Computed values

Sr-Mg-Au compound Sr$_{2}$MgAu in P4/mmm, No. 123 by HSE06 (remark: doubtful: it includes the strain energy of another functional's geometry) -> formation energy from the elements -0.3 eV atom⁻¹
F$_{2}$O$_{2}$U in R$\bar{3}$m, No. 166, two-dimensional crystal, 4-layer slab by rVV10+SOC -> IP 8.9 eV
Mg2CoSn in P63/mmc, (0001) surface, 8.6 Å film by r2SCAN (remark: doubtful) -> work function φ 3.0 eV
Zr-Au-Cu-Ni compound ZrAuCuNi$_{3}$ in R3m, No. 160 by r2SCAN -> ρ$_{calc}$ 11.09 g/cm^3, mean distance to the closest neighbouring atom 2.532 Å, a-axis length 4.828 Å, cell length c 11.75 Å, mean Cu–neighbor distance (6 nearest neighbors) 2.403 Å, mean Ni–neighbor distance (6 nearest neighbors) 2.410 Å
Au-Zn-Al compound Au$_{2}$Zn$_{2}$Al in Cmc2$_{1}$, No. 36, (010) facet, 13.7 Å thin film by PET-OMat-S (machine-learned potential) -> surface formation energy 0.9 J/m2
NpPt3 in P63/mmc, neutral Pt vacancy (site 1 of 2), 32-atom cell by PBEsol+SOC -> DOS near E$_{F}$ (about ±0.4 eV) 1.682 states/eV per atom, net spin magnetic moment per cell 22.19 μ_B, maximum atom-resolved spin moment 2.816 μ_B, maximum on-site orbital magnetic moment (absolute value) 3.527 μ_B
Ti-Ni-Cu compound TiNi$_{2}$Cu in P4/mmm, No. 123, (110) facet, 10.7 Å thin film by MACE-MPA-0 (machine-learned potential) -> surface formation energy 1.7 J/m2
HgMgSeTe$_{3}$Zn$_{2}$ in Pm, No. 6 by evGW0@PBEsol -> calculated E$_{g}$ 1.6 eV
(10$\bar{1}$1) α-Ti surface in P6$_{3}$/mmc, No. 194, 15.4 Å thin film by HISS -> calculated E$_{g}$ 0.0 eV [observed: bulk Ti (P63/mmc): band gap = 0 eV (a metal, no gap)]
Sr-Pt-Ag compound Sr$_{2}$Pt$_{5}$Ag$_{5}$ in Pmmm, No. 47, substitutional aluminum on the platinum site (next to 5 Ag and 3 Pt), site fraction 1/10 by r2SCAN -> DOS near E$_{F}$ (about ±0.4 eV) 0.332 states/eV per atom
La9Ga4 in I4/m, (110) surface, 8.6 Å film by HSE12s -> DOS near E$_{F}$ (about ±0.2 eV) 0.783 states/eV per atom
Mg6LaCu2 in P4/mmm, Mn substituting for Cu, 25% Mn by LDA -> net spin magnetic moment per cell 3.142 μ_B, maximum atom-resolved spin moment 3.297 μ_B
strontium sulfide (SrS$_{3}$) in Aea2, No. 41, (010) facet, 12.1 Å thin film by HISS -> conduction band minimum below the vacuum level 3.1 eV
Ru-Pt compound RuPt in P$\bar{6}$m2, No. 187, (11$\bar{2}$0) facet, 8.2 Å thin film by r2SCAN -> DOS near E$_{F}$ (about ±0.2 eV) 1.359 states/eV per atom
BaK$_{2}$MnO$_{8}$V$_{2}$ in P$\bar{3}$m1, No. 164, neutral manganese-on-vanadium antisite, calculated in a cell of 28 atoms by HSE06 -> calculated widest band gap in the vicinity of the Fermi level 3.107 eV, calculated energy of the lowest unoccupied state relative to the highest occupied state 3.107 eV, net spin magnetic moment per cell 12 μ_B, maximum atom-resolved spin moment 4.438 μ_B
platinum germanide (Pt$_{2}$Ge) in Pnma, No. 62 by r2SCAN -> volume 16 Å³/atom
zirconium rhenium sulfide (ZrReS$_{4}$), neutral vacancy on the rhenium sublattice in a sheet, calculated in a cell of 36 atoms by r2SCAN+SOC -> work function φ 6.0 eV
niobium nickel telluride (NbNiTe$_{5}$) in P2$_{1}$/m, No. 11, substitutional zinc on the nickel site, site fraction 1/4 by PBEsol -> DOS near E$_{F}$ (about ±0.4 eV) 0.349 states/eV per atom
BMg$_{3}$N$_{3}$ in P4/mmm, No. 123, neutral vacancy on the boron sublattice, calculated in a cell of 56 atoms by r2SCAN+rVV10 -> net spin magnetic moment per cell 3 μ_B, maximum atom-resolved spin moment 0.415 μ_B
zirconium arsenide (Zr$_{3}$As$_{2}$) in Pnma, No. 62 by r2SCAN+D3(BJ)-ATM -> volume 20 Å³/atom
copper chromium selenide (CuCr$_{5}$Se$_{8}$) in I$\bar{4}$m2, No. 119 by r2SCAN -> DOS near E$_{F}$ (about ±0.4 eV) 0.275 states/eV per atom, spin polarization P close to the Fermi level 89.81 %, maximum atom-resolved spin moment 3.415 μ_B
Sc5Ge2Te2 in Cmce, neutral Sc vacancy (14-fold site), 36-atom cell by r2SCAN -> average displacement of first-nearest-neighbor atoms away from the defect site -0.037 Å, greatest distance moved by any host atom 0.115 Å
MnTe2 in Cmcm, Cr substituting for Mn, 1 in 8 by rVV10 -> substitution energy E$_{sub}$ 0.3 eV
KIrS2 in P-3m1, (11-20) surface, 14.7 Å film by PET-MAD-S 1.6 (machine-learned potential) -> surface formation energy 0.9 J/m2